## Mg6Cd15Sb2Te19 [P1], far pair
r2SCAN results
remark: doubtful
energy of the pair relative to the two isolated defects: 0.505 eV

## Be3Se2S [C2/m]
LDA results
remark: doubtful
m_e*: 0.50 mₑ

## monoclinic ordered ZnTe0.6Se0.4 [C2]
PBEsol results
mean bond length at the Te site for 4-fold coordination: 2.617 Å

## trigonal In3NiY3Si2 [P31m], Ni_In^0 center, 27-site supercell
LDA results
density of states within about 0.4 eV of the Fermi energy: 0.472 states/eV per atom

## Al2Au2Zr, (100) film, slab thickness of about 8 Å
rMS-RPBEl results
WF: 4.4 eV

## monoclinic CoAsO4 [C2/m], sheet, 4-layer
LDA results
remark: doubtful
hole effective mass (harmonic mean over directions): 4.023 mₑ

## tetragonal Co2IrMo [P4/mmm], V_Co^0 center, 32-atom supercell, referenced to the pure elements
MACE-MPA-0 (machine-learned potential) results
formation energy: 2.0 eV

## tetragonal In4Cu [P4/nbm], (001) surface plane, d_slab = 5.8 Å
PBEsol results
WF: 4.1 eV

## tetragonal ScYSe2 [P4/mmm], Te_Se center (next to 2 Sc and 4 Y), site fraction 1/16
r2SCAN+SOC results
density of states within about 0.4 eV of the Fermi energy: 0.605 states/eV per atom

## trigonal Al3InAs2Sb2 [P3m1], (11-20) surface plane, d_slab = 4.2 Å
HSE06 results
theoretical E_g^dir: 2.355 eV

## rhombohedral SnPb3S3Se [R3m], (11-20) surface plane, d_slab = 8.4 Å
r2SCAN results
surface energy γ: 0.2 J/m^2

## orthorhombic CoFeSi [Pnma], (010) surface plane, d_slab = 3.7 Å
HISS results
total magnetic moment per atom: 1.6 μB per atom

## InAl2B2As5 [R3m], (11-20) surface, 5.7 Å film
r2SCAN+D3(BJ) results
E_vac − E_CBM: 4.2 eV

## tetragonal calcium squarate (CaC4O4) [I41/amd], (110) surface plane, d_slab = 7.3 Å
PBEsol results
IP: 6.9 eV

## cubic AlNiPtMg [F-43m], (110) surface plane, d_slab = 17.0 Å
r2SCAN results
WF: 4.4 eV

## monoclinic Mo2Ti3C5 [C2/m]
PBEsol results
transverse acoustic velocity v_T in polycrystalline form: 5.702 km/s
θ_D from elastic constants: 874.1 K

## monoclinic Ni2Co2Ir4Al3Sc5 [Pm]
SevenNet-0 (machine-learned potential) results
bulk modulus B_0: 163 GPa

## Pt2Ag3, (110) film, about 9 Å thick ({210} on the underlying cubic axes), with Cu for the outermost Ag
r2SCAN results
density of states within about 0.2 eV of the Fermi energy: 0.551 states/eV per atom

## tetragonal CuZrSi2 [P4/nmm], (100) surface plane, d_slab = 3.7 Å
rev-vdW-DF2 results
WF: 4.9 eV

## monoclinic TaAlCa2O6 [P21/c], (010) surface plane, d_slab = 10.8 Å
HSE06 results
E_vac − E_CBM: 1.9 eV

## Hf4Zr2CN5 [C2/m], (010) surface, 4.8 Å film
SOGGA results
WF: 3.4 eV

## KYSiSe2S2 [P21]
PBEsol results
volume: 26 A^3/atom

## Ru3Ir [Imm2], (100) surface, 8.1 Å film
PET-OMAD-S (machine-learned potential) results
surface energy γ: 3.6 J/m^2

## BaSrCo4O6 [C2/m]
r2SCAN results
remark: doubtful: the cell and its end members may not have kept one structure
E_mix (ref. SrCo2O3 and BaCo2O3, both Cmmm): 4.663 meV per atom

## tetragonal In3AuZr4 [P4/mmm], Au_In^0 center (site 1 of 2), 32-site supercell
HSE06 results
density of states within about 0.4 eV of the Fermi energy: 0.557 states/eV per atom

## orthorhombic digallium pentatelluride (Ga2Te5) [Cmc21]
r2SCAN+D3(BJ) results
volume: 32 A^3/atom

## rhombohedral AlCuAg2Sc4 [R-3m]
r2SCAN results
volume: 19 A^3/atom

## Ti7Rh [Immm], (010) surface, 11.2 Å film
PBEsol results
WF: 4.4 eV

## tetragonal MoTiN [P4/nmm]
BLYP results
density of states within about 0.4 eV of the Fermi energy: 0.568 states/eV per atom

## monoclinic PdTeSe [P21/m], (010) surface plane, d_slab = 9.8 Å
r2SCAN+SOC results
WF: 4.7 eV

## In2Ga4PSb5 [P3m1], neutral Sb-on-Ga antisite (site 2 of 4), 48-atom cell
HSE06 results
theoretical electronic gap between occupied and empty levels: 0.050 eV

## triclinic TlHSnF6 [P1]
HSE06 results
theoretical max. energy gap near E_F: 5.261 eV
theoretical electronic gap between occupied and empty levels: 5.261 eV